At the r2SCAN molecular dynamics level, the recoil ejection of SiF3 from the surface of initially clean asymmetric-dimer Si(100)-p(2×2) with F added to a coverage of 16.9 × 10¹⁴ atoms/cm² (kick along the outward normal to the group SiF3 as a whole, which has 1 Si-Si bond to the surface and whose Si lies 0.67 Å below the highest atom, 1.18 nm² cell at 0 K) (remark: this method missed its lab check on differences between elements' cohesive energies; the threshold for a recoil of one of its atoms alone could be quite different) shows an energy threshold for recoil-induced ejection (E_thr) of 3.98 eV and a threshold recoil energy / frozen-atom removal energy of 1.35.